First-principles data

## free-standing HfO₂ slab (parent phase: monoclinic P21/c, orientation: (011), cation layers: 8), with 1 HCl taken up on each face per 37 Å² cell
one-shot HSE06 on r2SCAN+rVV10 orbitals and geometries results
remark: not checked against measurements; sensitive to the arrangement of H; the k-mesh can miss a band edge
E_vac − E_CBM(bulk) averaged over both faces: 2.96 eV

## free-standing (110) slab of polar orthorhombic (Pca21) Hf₀.₅Zr₀.₅O₂ with 4 cation layers, polar axis c, Hf and Zr in alternate planes, bare
HSE06 on r2SCAN+rVV10 geometries results
remark: not checked against measurements; the k-mesh can miss a band edge
E_vac − E_CBM(bulk) averaged over both faces: 1.13 eV

## free-standing (110) slab of polar orthorhombic (Pca21) ZrO₂ with 8 cation layers, polar axis c, with 5 H2O taken up on each face per 37 Å² cell
r2SCAN+rVV10 results
remark: not checked against measurements; some molecules are loosely bound and turn easily; sensitive to the arrangement of H; the k-mesh can miss a band edge
E_vac − E_CBM(bulk) averaged over both faces: 1.38 eV